[B2GP-PLYP-D3(BJ)//ωB97X-D3(BJ)] gaseous SnCl2Br, name: bromodichlorotin (remark: not checked against measurements): vertical ionization energy = 9.38 eV, adiabatic ionization energy = 8.52 eV, vertical electron affinity = 3.34 eV, adiabatic electron affinity = 4.10 eV, anion vertical detachment energy = 4.52 eV
[r2SCAN-D4//ωB97X-D3(BJ)] gaseous Ti(NH2)3, name: triamidotitanium (remark: not checked against measurements): vertical ionization energy = 6.30 eV, adiabatic ionization energy = 6.19 eV
[CCSD(T)//ωB97X-D3(BJ)] gaseous SnMe3F, name: fluorotrimethyltin (remark: not checked against measurements): vertical ionization energy = 10.26 eV, adiabatic ionization energy = 9.29 eV
[CCSD(T)//ωB97X-D3(BJ)] gaseous IrI2, name: iridium diiodide (remark: not checked against measurements): vertical ionization energy = 9.03 eV, adiabatic electron affinity = 3.26 eV
[B2GP-PLYP-D3(BJ)//ωB97X-D3(BJ)] gaseous ScH2(OH), name: dihydrido(hydroxo)scandium (remark: not checked against measurements): vertical ionization energy = 9.56 eV, adiabatic ionization energy (the cation is rearranged) = 7.23 eV, vertical electron affinity = 0.29 eV, adiabatic electron affinity = 0.55 eV, anion vertical detachment energy = 0.81 eV
[PBE0-D3(BJ)//ωB97X-D3(BJ)] gaseous Si(NCO)2, name: bis(isocyanato)silicon (remark: not checked against measurements): vertical ionization energy = 9.47 eV, adiabatic ionization energy = 8.98 eV, vertical electron affinity = 1.09 eV, adiabatic electron affinity = 1.35 eV, anion vertical detachment energy = 1.61 eV
[ωB97M-V//ωB97X-D3(BJ)] gaseous AsCl2(OEt), name: dichloro(ethoxy)arsine (remark: not checked against measurements): vertical ionization energy = 10.59 eV, adiabatic electron affinity = 1.34 eV, anion vertical detachment energy = 3.37 eV
[ωB97M-V//ωB97X-D3(BJ)] gaseous RhI3, name: rhodium triiodide (remark: not checked against measurements; a ground state's spin is unsure): vertical ionization energy = 8.81 eV, adiabatic ionization energy (the cation is rearranged) = 8.76 eV, adiabatic electron affinity = 3.93 eV
[ωB97M-V//ωB97X-D3(BJ)] gaseous Rh(OMe), name: methoxorhodium (remark: not checked against measurements): vertical ionization energy = 7.97 eV, adiabatic ionization energy (the cation is rearranged) = 7.02 eV
[PBE0-D3(BJ)//ωB97X-D3(BJ)] gaseous Mo(NtBu)2H, name: bis(tert-butylimido)hydridomolybdenum (remark: not checked against measurements): vertical ionization energy = 6.96 eV, adiabatic ionization energy = 6.49 eV
[r2SCAN-D4//ωB97X-D3(BJ)] gaseous BCl2Br, name: bromodichloroborane (remark: this method's mean absolute error is over its lab check's limit): vertical ionization energy = 10.60 eV
[r2SCAN-D4//ωB97X-D3(BJ)] gaseous ZnH(OH), name: hydrido(hydroxo)zinc (remark: not checked against measurements): vertical ionization energy = 10.84 eV, adiabatic ionization energy = 10.61 eV
[CCSD(T)//ωB97X-D3(BJ)] gaseous MoO2I2, name: diiododioxomolybdenum (remark: not checked against measurements): vertical ionization energy = 9.87 eV, adiabatic ionization energy = 9.90 eV, adiabatic electron affinity = 2.82 eV
[ωB97M-V//ωB97X-D3(BJ)] gaseous Ir(MeCp)2, name: bis(methylcyclopentadienyl)iridium (remark: not checked against measurements): vertical ionization energy = 4.40 eV, adiabatic ionization energy = 3.84 eV, adiabatic electron affinity = 0.33 eV, anion vertical detachment energy = 1.31 eV
[ωB97M-V//ωB97X-D3(BJ)] gaseous GeBr, name: bromogermylidyne radical (remark: not checked against measurements): vertical ionization energy = 7.38 eV, adiabatic ionization energy = 7.26 eV, vertical electron affinity = 1.14 eV, adiabatic electron affinity = 1.32 eV, anion vertical detachment energy = 1.46 eV
[r2SCAN-D4//ωB97X-D3(BJ)] gaseous Hf(tBu)(OMe)3, name: (tert-butyl)trimethoxohafnium (remark: not checked against measurements): vertical ionization energy = 7.49 eV, adiabatic ionization energy = 6.70 eV
[B2GP-PLYP-D3(BJ)//ωB97X-D3(BJ)] gaseous ZrBr4, name: zirconium tetrabromide: vertical ionization energy = 10.66 eV
[B2GP-PLYP-D3(BJ)//ωB97X-D3(BJ)] gaseous P(SiH3)2, name: bis(silyl)phosphorus (remark: not checked against measurements): vertical ionization energy = 9.15 eV, adiabatic ionization energy (the cation is rearranged) = 7.31 eV, vertical electron affinity = 2.00 eV, adiabatic electron affinity = 2.26 eV, anion vertical detachment energy = 2.51 eV
[r2SCAN-D4//ωB97X-D3(BJ)] gaseous AsCl2(NCO), name: dichloro(isocyanato)arsine (remark: not checked against measurements): vertical ionization energy = 10.66 eV, adiabatic ionization energy = 10.02 eV, adiabatic electron affinity = 1.97 eV, anion vertical detachment energy = 3.62 eV
[B2GP-PLYP-D3(BJ)//ωB97X-D3(BJ)] gaseous MoF2Cl4, name: tetrachlorodifluoromolybdenum (remark: not checked against measurements; spin-contaminated): vertical ionization energy = 11.42 eV
[PBE0-D3(BJ)//ωB97X-D3(BJ)] gaseous SeBr2, name: selenium dibromide (remark: not checked against measurements): vertical ionization energy = 8.89 eV, adiabatic ionization energy = 8.82 eV, vertical electron affinity = 1.18 eV, adiabatic electron affinity = 2.54 eV, anion vertical detachment energy = 3.53 eV
[CCSD(T)//ωB97X-D3(BJ)] gaseous Se(NHMe)2, name: bis(methylamido)selenium (remark: not checked against measurements): vertical ionization energy = 8.58 eV, adiabatic ionization energy = 7.69 eV
[r2SCAN-D4//ωB97X-D3(BJ)] gaseous ZnEt(NEt2), name: (diethylamido)(ethyl)zinc (remark: not checked against measurements): vertical ionization energy = 7.13 eV, adiabatic ionization energy = 6.93 eV
[ωB97M-V//ωB97X-D3(BJ)] gaseous CrOBr2, name: dibromooxochromium (remark: not checked against measurements; spin-contaminated): vertical ionization energy = 10.41 eV, adiabatic ionization energy = 10.35 eV, anion vertical detachment energy = 3.58 eV
[ωB97M-V//ωB97X-D3(BJ)] gaseous SiMe(OMe), name: methoxo(methyl)silicon (remark: not checked against measurements): vertical ionization energy = 8.37 eV, adiabatic ionization energy = 7.93 eV
[ωB97M-V//ωB97X-D3(BJ)] gaseous TeHI, name: hydridoiodotellurium (remark: not checked against measurements): vertical ionization energy = 8.53 eV, adiabatic ionization energy = 8.53 eV, adiabatic electron affinity = 1.97 eV
[r2SCAN-D4//ωB97X-D3(BJ)] gaseous PMe2(NCO), name: (isocyanato)dimethylphosphine (remark: not checked against measurements): vertical ionization energy = 8.64 eV, adiabatic ionization energy = 7.94 eV
[PBE0-D3(BJ)//ωB97X-D3(BJ)] gaseous IrCl(PF3)2, name: chlorobis(trifluorophosphine)iridium (remark: not checked against measurements): vertical ionization energy = 9.26 eV, adiabatic ionization energy = 8.89 eV, vertical electron affinity = 1.67 eV, adiabatic electron affinity = 2.33 eV, anion vertical detachment energy = 3.02 eV
[B2GP-PLYP-D3(BJ)//ωB97X-D3(BJ)] gaseous NiF, name: nickel monofluoride (remark: not checked against measurements): vertical ionization energy = 9.74 eV, adiabatic ionization energy = 9.61 eV
[r2SCAN-D4//ωB97X-D3(BJ)] gaseous InMe(OMe), name: methoxo(methyl)indium (remark: not checked against measurements): vertical ionization energy = 7.51 eV, adiabatic ionization energy = 6.67 eV, vertical electron affinity = 1.23 eV, adiabatic electron affinity = 1.62 eV, anion vertical detachment energy = 1.90 eV
[B2GP-PLYP-D3(BJ)//ωB97X-D3(BJ)] gaseous Sn(O)Me2, name: dimethyloxotin (remark: not checked against measurements): vertical ionization energy = 8.72 eV, adiabatic electron affinity = 1.08 eV, anion vertical detachment energy = 2.32 eV
[CCSD(T)//ωB97X-D3(BJ)] gaseous MnCl2, name: manganese dichloride (remark: not checked against measurements): vertical ionization energy = 11.13 eV, vertical electron affinity = 1.34 eV, adiabatic electron affinity = 1.35 eV, anion vertical detachment energy = 1.39 eV